B2H6 on am-InGaZnO4 with a surface OH concentration of 6.9×10¹⁴ cm⁻², coverage 0.86 per nm², reacted: split into B2H5 (on O) and H (on Ga), 1 B-H bond opened; r²SCAN+rVV10 (remark: not checked against measurements; one small patch, and a learned potential made the glass; the surface is metastable, as it has a lower form; other products may be lower); reaction energy for chemisorption from the gas, with reaction at the surface (negative = exothermic): -1.45 eV